Calculated properties

formula  symmetry  functional  result
FeNi12Si3  P4/mmm, no. 123  DFT-r2SCAN  mean Bader charge (Fe) 0.55 e; mean Bader charge (Ni) -0.15 e; mean Bader charge (Si) 0.43 e
CaMgSn  P4/nmm  DFT-r2SCAN  mean Bader charge (Ca) 1.38 e; mean Bader charge (Mg) 1.45 e; mean Bader charge (Sn) -2.83 e
La2Rh4AlGe3  P-4m2, no. 115  DFT-r2SCAN  mean Bader charge (La) 1.59 e; mean Bader charge (Rh) -1.15 e; mean Bader charge (Al) 1.62 e; mean Bader charge (Ge) -0.06 e
CdP4O11  P-1  DFT-r2SCAN  mean Bader charge (Cd) 1.51 e; mean Bader charge (P) 3.88 e; mean Bader charge (O) -1.55 e
Mn2Pt9Cu  P4/mmm, no. 123  DFT-r2SCAN  mean Bader charge (Mn) 1.13 e; mean Bader charge (Pt) -0.31 e; mean Bader charge (Cu) 0.50 e
BaCaInN  Cmcm, no. 63  r²SCAN+rVV10  mean Bader charge (Ba) 1.19 e; mean Bader charge (Ca) 1.38 e; mean Bader charge (In) -0.62 e; mean Bader charge (N) -1.95 e
MoMnIr6  P4/mmm, no. 123  DFT-r2SCAN  mean Bader charge (Mo) 1.26 e; mean Bader charge (Mn) 1.04 e; mean Bader charge (Ir) -0.38 e
MgBeO2  Pna21, no. 33  DFT-r2SCAN  mean Bader charge (Mg) 1.73 e; mean Bader charge (Be) 1.76 e; mean Bader charge (O) -1.74 e
C2H7CmO8S  P-1  r²SCAN+rVV10  mean Bader charge (Cm) 2.31 e; mean Bader charge (H) 0.40 e; mean Bader charge (C) 0.80 e; mean Bader charge (O) -1.35 e; mean Bader charge (S) 4.09 e
Mn3S4  P-1, no. 2  DFT-r2SCAN  mean Bader charge (Mn) 1.31 e; mean Bader charge (S) -0.98 e
SbP2O7  P21/c, no. 14  DFT-r2SCAN  mean Bader charge (Sb) 2.77 e; mean Bader charge (P) 3.89 e; mean Bader charge (O) -1.51 e
La8Ir5Cu  I-4, no. 82  DFT-r2SCAN  mean Bader charge (La) 1.32 e; mean Bader charge (Ir) -1.88 e; mean Bader charge (Cu) -1.15 e